At the rev-vdW-DF2//r²SCAN+rVV10 level, a neutral Ga atom on In's site in clean InN(0001) surface with indium adatoms in a (2×2) arrangement (1.30 nm² slab cell) (remark: r2SCAN+rVV10 missed its lab check) shows a segregation energy from the fifth atomic layer to the top atomic layer (a site that bears an adatom) (negative if favourable) of 0.08 eV.

According to HSE06-D3(BJ)//r²SCAN+rVV10, a neutral Zn atom on Ga's site in GaN(0001) 2×2 (N adatoms, H-covered) (1.05 nm² slab cell) (remark: r2SCAN+rVV10 missed its lab check; includes a rearrangement of the surface; the polar slab has an unscreened field) has a segregation energy from the fifth atomic layer to the top atomic layer (a site that bears an adatom) (negative if favourable) of -1.47 eV.

According to RPBE//r²SCAN+rVV10, a neutral Ca atom on Ga's site in clean GaN(0001) surface with gallium adatoms in a (2×2) arrangement (1.05 nm² slab cell) (remark: r2SCAN+rVV10 missed its lab check; includes a rearrangement of the surface; the polar slab has an unscreened field) has a segregation energy from the fifth atomic layer to the top atomic layer (a site that bears an adatom) (negative if favourable) of -1.38 eV, a segregation energy from the fifth atomic layer to the top atomic layer (a threefold site) (negative if favourable) of -1.89 eV and a total-energy difference E$_{3}$ − E$_{5}$ for segregation from the fifth to the third atomic layer of -0.19 eV.

At the HSE06-D3(BJ)//r²SCAN+rVV10 level, a neutral O atom on N's site in clean GaN(000-1) surface with gallium adatoms in a (2×2) arrangement (1.05 nm² slab cell) (remark: r2SCAN+rVV10 missed its lab check; includes a rearrangement of the surface; the polar slab has an unscreened field; the reference has a trapped carrier, so it depends on that one's depth) shows a segregation energy from the fifth atomic layer to the top atomic layer (a site that bears an adatom) (negative if favourable) of -0.67 eV and a total-energy difference E$_{3}$ − E$_{5}$ for segregation from the fifth to the third atomic layer of -0.30 eV.